Eu5(BO3)3F (space group #62) was studied in DFT-r2SCAN, where its spin splitting between the valence band edges equals 4.47 eV and its conduction band edge splitting ΔEc between spin channels equals 0.31 eV. AgFe2F8 (space group #12) was studied in r2SCAN+U, where its conduction-band density-of-states effective mass equals 5.9 m₀, its effective DOS Nc (T = 300 K) equals 3.6e+20 cm⁻³, its energy separation to the next conduction band of the same spin equals 1.87 eV, its hole mass equals 5.5 m₀, its hole DOS effective mass equals 12 m₀ and its effective density of states in the valence band at 300 K equals 1.1e+21 cm⁻³. V3Se4 (space group #12) was studied in DFT-r2SCAN, where its αs (opaque sample) equals 64 %, its daylight transmittance of a 10 nm film equals 44 %, its width of the hyperbolic region equals 0.00 eV and its average interband ε₂ between 800 and 2500 nm equals 7.6. Within DFT-r2SCAN, KAgBiF5 (space group C2/c) is found to have a ⟨V_Bader⟩(K) of 20.5 Å³, a ⟨V_Bader⟩(Ag) of 24.0 Å³, a ⟨V_Bader⟩(Bi) of 17.7 Å³ and a ⟨V_Bader⟩(F) of 17.2 Å³. Fe2NbV3(PO4)6 (space group #1) was studied in r2SCAN+U, where its P 3p PDOS per atom integrated over occupied states equals 1.0, its occupied P 3p band center relative to the valence band maximum equals -6.91 eV, its O 2p PDOS per atom integrated over occupied states equals 5.0 and its occupied O 2p band center relative to the valence band maximum equals -4.75 eV. AgCrP2Se6 (space group #5) was studied in DFT-HSE06, where its theoretical minimum direct band gap equals 1.57 eV. Within r2SCAN+rVV10, Sc3SBr4Cl3 (space group #156) is found to have an E_above_hull of 29 meV/atom, an atomisation energy per atom of 4.49 eV/atom and a mass density of 3.33 g cm⁻³. Na3RhH4 (space group #63) was studied in DFT-r2SCAN, where its E_f equals -0.3 eV/atom. Hf4AuC2Bi (space group #187) was studied in DFT-r2SCAN, where its electronic density of states N(EF) with SO coupling equals 0.52 per eV per atom. Nb2Co2AlSb (space group #122) was studied in r2SCAN shifted to the HSE06 gap, where its theoretical absorption onset energy minus bandgap equals 0.28 eV, its optical absorption edge at 10 μm⁻¹ (direct transitions only) equals 1.92 eV, its absorption coefficient at 589 nm from direct transitions equals 18 per μm and its ideal solar cell efficiency η (thickness L = 0.5 μm, direct absorption) equals 26.6 %. Within DFT-r2SCAN, MnFe4 (space group #87) is found to have a reflectivity (450 nm) of 46 %, a reflectivity (550 nm) of 50 %, a reflectivity (633 nm) of 51 % and a reflectivity (650 nm) of 52 %. Ca4Cu3Ag (space group #25) was studied in DFT-r2SCAN, where its absorptive part of the interband relative permittivity at 0.5 eV equals 40, its absorptive part of the interband relative permittivity at 0.75 eV equals 41, its absorptive part of the interband relative permittivity at 1 eV equals 27, its absorptive part of the interband relative permittivity at 1.25 eV equals 15, its absorptive part of the interband relative permittivity at 1.5 eV equals 13 and its absorptive part of the interband relative permittivity at 2 eV equals 12. Within DFT-r2SCAN, VSeI (space group I-4m2) is found to have a Weiss constant θ of 809 K. WMo2Cr (space group #99) was studied in DFT-r2SCAN, where its net magnetization equals 0.0 μB per atom. Within r2SCAN+rVV10, Sr2In2Bi2Sb (space group C2/m) is found to have an electronic density of states N(EF) with SO coupling of 0.31 per eV per atom. LaYTeO6 (space group #163) was studied in r2SCAN shifted to the HSE06 gap, where its refractive index at 589 nm (E ⊥ c) equals 1.91 and its nc(589 nm) equals 1.85. Within r2SCAN+rVV10, C19H14N2 (space group #2) is found to have a ΔE(VB1–VB2) of 0.13 eV. Within DFT-r2SCAN, MgAs4 (space group #14) is found to have a hole mass along an axis tilted 27° from [101] of 0.79 m₀ and an effective mass of holes in the plane normal to that direction of 0.30 m₀. Within DFT-r2SCAN, SrCuAsSe3 (space group P21/m) is found to have an E_f of -0.8 eV/atom. Within r2SCAN+rVV10, AuIn4S3 (space group #59) is found to have a plasma energy of 2.47 eV, a Fermi-surface rms average of vF of 5.23 ×10⁵ m/s, a product of electrical resistivity ρ and carrier mean free path λ of 44.1 ×10⁻¹⁶ Ω m², a plasma frequency along the direction where it is lowest of 1.01 eV, a highest plasma frequency ωp in any direction of 3.28 eV and a ρ × λ (best axis) of 24.1 ×10⁻¹⁶ Ω m². Within r2SCAN+rVV10, Tl2Pb(SeO4)2 (space group #166) is found to have a Pb 6p PDOS per atom integrated over occupied states of 0.8, an occupied Pb 6p band center relative to the valence band maximum of -3.30 eV, a Se 4p PDOS per atom integrated over occupied states of 1.4, an occupied Se 4p band center relative to the valence band maximum of -5.60 eV, an O 2p PDOS per atom integrated over occupied states of 4.8 and an occupied O 2p band center relative to the valence band maximum of -2.55 eV. C24H19NO5S (space group #1) was studied in r2SCAN+rVV10, where its minimum carbon–hydrogen bond distance d_min equals 1.08 angstrom, its minimum carbon–oxygen bond distance d_min equals 1.22 angstrom, its minimum oxygen–nitrogen bond distance d_min equals 1.23 angstrom, its minimum carbon–nitrogen bond distance d_min equals 1.30 angstrom, its dNN(C–C) equals 1.35 angstrom and its minimum carbon–sulfur bond distance d_min equals 1.70 angstrom. Hf2In3 (space group #83) was studied in DFT-r2SCAN, where its electric field gradient (EFG) Vzz at hafnium nuclei equals -13.4 ×10²¹ V/m², its asymmetry parameter η of the Hf EFG tensor equals 0.87, its Hf NQCC (absolute value) equals 1089 MHz and its position of the highest-frequency peak in the hafnium NQR spectrum equals 214 MHz. Within DFT-r2SCAN, MnAgZn2 (space group #123) is found to have an absorptive part of the interband relative permittivity at 0.5 eV of 85, an absorptive part of the interband relative permittivity at 0.75 eV of 48, an absorptive part of the interband relative permittivity at 1 eV of 50, an absorptive part of the interband relative permittivity at 1.25 eV of 32, an absorptive part of the interband relative permittivity at 1.5 eV of 16 and an absorptive part of the interband relative permittivity at 2 eV of 10. ZnTc2O8 (space group #164) was studied in DFT-HSE06, where its theoretical minimum direct band gap equals 4.72 eV and its theoretical E_gap with SO coupling equals 4.62 eV. Ca2Ag15In2 (space group #166) was studied in DFT-r2SCAN, where its In NQCC (absolute value) equals 128 MHz and its position of the highest-frequency peak in the indium NQR spectrum equals 21.4 MHz. YCuAu4Zn2 (space group #166) was studied in DFT-r2SCAN, where its reflectance dip wavelength equals 510 nm and its reflectivity at the bottom of the spectral dip equals 62 %. Within r2SCAN+U, Y2CoPtO6 (space group P21/c) is found to have a Co local moment of 2.56 μ_B and a Pt local moment of 0.04 μ_B. Within DFT-r2SCAN, Ni7Rh2Cu (space group P-1) is found to have a DOS at the Fermi level of 0.90 per eV per atom. Within DFT-r2SCAN, Ca3Ni4Zn2 (space group #12) is found to have an average Ca Bader charge of 1.31 e, an average Ni Bader charge of -0.81 e and an average Zn Bader charge of -0.35 e. Within DFT-r2SCAN, CsTa3O6(SeO3)2 (space group P-3m1) is found to have a bulk-to-shear modulus ratio of 1.64, a longitudinal sound velocity of 4.10 km s⁻¹, a transverse wave speed cT of 2.38 km s⁻¹, a Debye-averaged speed of sound of 2.64 km s⁻¹, a Debye temperature (ΘD) of 313 K and a minimum lattice contribution to the thermal conductivity of 0.78 W/(m·K). Within DFT-r2SCAN, SrCdB2O5 (space group #15) is found to have a conduction-band density-of-states effective mass of 0.49 m₀, an effective DOS Nc (T = 300 K) of 8.7e+18 cm⁻³, a ΔE to next CB of 0.88 eV, a hole mass of 5.7 m₀, a hole DOS effective mass of 9.0 m₀ and an effective density of states in the valence band at 300 K of 6.8e+20 cm⁻³.